Simulation summary

Compound  Space group  Theory  ΔEf [eV atom⁻¹]  experiment
CoF2 (cobalt(II) fluoride)  P-31m, trigonal  r2SCAN+U  -2.33  CoF2 (P42/mnm): formation enthalpy -157 kcal/mol, or -2.27 eV/atom (298 K)